First-principles data

Within ωB97M-V/SMD//B3LYP-D4, the transition state in the aqueous cleavage of the Ga-O bond of Ga(OH)2(H2O)-OSn(OH)3 (a cluster model of an oxide of In, Ga, Zn or Sn, such as IGZO or ITO) by OH⁻ (3 further explicit waters, etchant at 1 mol/L, hydrolysis; at this point: Ga-O breaks) is found to have a WBI of the Ga–O bond to the leaving group of 0.13, an intrinsic atomic orbital (IAO) charge on the Ga center of 1.32 e and an IAO charge q(O) of the leaving atom of -0.89 e.
Within ωB97M-V/SMD//B3LYP-D4, the intermediate formed during Ga–O scission of the Ga₂O₃ model cluster Ga(OH)₂(H₂O)-OGa(OH)₂(H₂O) by aqueous HF (3 further explicit waters, etchant at 1 mol/L, a path on which the metal first binds the new group; at this point: with the bond whole and a new group other than water on the metal) is found to have a WBI of the Ga–O bond to the leaving group of 0.50, an intrinsic atomic orbital (IAO) charge on the Ga center of 1.43 e, an IAO charge q(O) of the leaving atom of -0.84 e and a Ga–F Wiberg index for the newly created bond of 0.57.
Within ωB97M-V/SMD//B3LYP-D4, the first transition state in the aqueous cleavage of the Ga-O bond of [Ga(OH)3-OSi(OH)3]⁻ (a cluster model of a silicate of Ga) by H3PO4 (3 further explicit waters, etchant at 1 mol/L, a path on which the metal first binds the new group; at this point: Ga-O forms) is found to have a WBI of the Ga–O bond to the leaving group of 0.59, an intrinsic atomic orbital (IAO) charge on the Ga center of 1.36 e, an IAO charge q(O) of the leaving atom of -1.00 e and a WBI(Ga–O, forming) of 0.10.
Within ωB97M-V/SMD//B3LYP-D4, the first transition state in the aqueous cleavage of the Ga-O bond of [Ga(OH)3-OSi(OH)3]⁻ (a cluster model of a silicate of Ga) by HF (3 further explicit waters, etchant at 1 mol/L, a path on which the metal first binds the new group; at this point: Ga-F forms) is found to have a WBI of the Ga–O bond to the leaving group of 0.62, an intrinsic atomic orbital (IAO) charge on the Ga center of 1.33 e, an IAO charge q(O) of the leaving atom of -1.03 e and a WBI(Ga–F, forming) of 0.11.
the first TS of the aqueous Ga(OH)₂(H₂O)-OGa(OH)₂(H₂O) + NH₃ reaction (Ga-O bond breaking, cluster model of Ga₂O₃) (3 further explicit waters, etchant at 1 mol/L, a path on which the metal first binds the new group; at this point: Ga-N forms) was studied in ωB97M-V/SMD//B3LYP-D4, where its WBI of the Ga–O bond to the leaving group equals 0.49, its intrinsic atomic orbital (IAO) charge on the Ga center equals 1.36 e, its IAO charge q(O) of the leaving atom equals -0.82 e and its WBI(Ga–N, forming) equals 0.12.
Within ωB97M-V/SMD//B3LYP-D4, the transition state in the aqueous cleavage of the Ga-O bond of [Ga(H2O)5-OH2]³⁺ by water (3 further explicit waters, in pure water, water exchange; at this point: Ga-O breaks) (remark: continuum solvation is poor at so high a charge) is found to have a WBI of the Ga–O bond to the leaving group of 0.09, an intrinsic atomic orbital (IAO) charge on the Ga center of 1.44 e and an IAO charge q(O) of the leaving atom of -0.73 e.
Within ωB97M-V/SMD//B3LYP-D4, TS2 (Ga–O bond cleavage, Ga₂O₃ model cluster GaF₂(H₂O)-OGa(OH)₂(H₂O), aqueous HF + H₃O⁺ etchant) (3 further explicit waters, etchant at 1 mol/L, its parts already together, a path on which the metal first binds the new group; at this point: Ga-O breaks) is found to have a WBI of the Ga–O bond to the leaving group of 0.08, an intrinsic atomic orbital (IAO) charge on the Ga center of 1.49 e and an IAO charge q(O) of the leaving atom of -0.88 e.
the first transition state in the aqueous cleavage of the Ga-O bond of Ga(OH)2(H2O)-OIn(OH)2(H2O) (a cluster model of an oxide of In, Ga, Zn or Sn, such as IGZO or ITO) by F⁻ (3 further explicit waters, etchant at 1 mol/L, a path on which the metal first binds the new group; at this point: Ga-F forms) was studied in ωB97M-V/SMD//B3LYP-D4, where its WBI of the Ga–O bond to the leaving group equals 0.49, its intrinsic atomic orbital (IAO) charge on the Ga center equals 1.32 e, its IAO charge q(O) of the leaving atom equals -0.86 e and its WBI(Ga–F, forming) equals 0.13.
Within ωB97M-V/SMD//B3LYP-D4, the first transition state in the aqueous cleavage of the Ga-O bond of Ga(OH)2(H2O)-OZn(OH)(H2O)2 (a cluster model of an oxide of In, Ga, Zn or Sn, such as IGZO or ITO) by HF (3 further explicit waters, etchant at 1 mol/L, a path on which the metal first binds the new group; at this point: Ga-F forms) is found to have a WBI of the Ga–O bond to the leaving group of 0.52, an intrinsic atomic orbital (IAO) charge on the Ga center of 1.31 e, an IAO charge q(O) of the leaving atom of -0.97 e and a WBI(Ga–F, forming) of 0.16.
Within ωB97M-V/SMD//B3LYP-D4, the aqueous Ga–O cleavage intermediate of Ga(OH)F(H₂O)-OGa(OH)₂(H₂O) (cluster model for Ga₂O₃) with F⁻ as the attacking species (3 further explicit waters, etchant at 1 mol/L, a path on which the metal first binds the new group; at this point: with the bond whole and a new group other than water on the metal) is found to have a WBI of the Ga–O bond to the leaving group of 0.48, an intrinsic atomic orbital (IAO) charge on the Ga center of 1.39 e and an IAO charge q(O) of the leaving atom of -0.84 e.
Within ωB97M-V/SMD//B3LYP-D4, the first intermediate in the aqueous cleavage of the Ga-O bond of Ga(OH)2(H2O)-OGa(OH)2(H2O) (a cluster model of Ga2O3) by H2O2 (keeping its O-O bond) (3 further explicit waters, etchant at 1 mol/L, a path on which the metal first binds the new group; at this point: with the bond whole and a new group other than water on the metal) is found to have a WBI of the Ga–O bond to the leaving group of 0.54, an intrinsic atomic orbital (IAO) charge on the Ga center of 1.40 e and an IAO charge q(O) of the leaving atom of -0.83 e.
the second transition state in the aqueous cleavage of the Ga-O bond of Ga(OH)2(H2O)-OZn(OH)(H2O)2 (a cluster model of an oxide of In, Ga, Zn or Sn, such as IGZO or ITO) by HF with H3O⁺ (3 further explicit waters, etchant at 1 mol/L, its parts already together, a path on which the metal first binds the new group; at this point: Ga-O breaks and H transfer) was studied in ωB97M-V/SMD//B3LYP-D4, where its WBI of the Ga–O bond to the leaving group equals 0.17, its intrinsic atomic orbital (IAO) charge on the Ga center equals 1.42 e and its IAO charge q(O) of the leaving atom equals -0.99 e.
the second transition state for Ga–O bond cleavage in Ga(OH)₂(H₂O)-OGa(OH)₂(H₂O) (Ga₂O₃ cluster model) by HF in aqueous solution (3 further explicit waters, etchant at 1 mol/L, a path on which the metal first binds the new group; at this point: Ga-O breaks) was studied in ωB97M-V/SMD//B3LYP-D4, where its WBI of the Ga–O bond to the leaving group equals 0.12, its intrinsic atomic orbital (IAO) charge on the Ga center equals 1.41 e and its IAO charge q(O) of the leaving atom equals -0.88 e.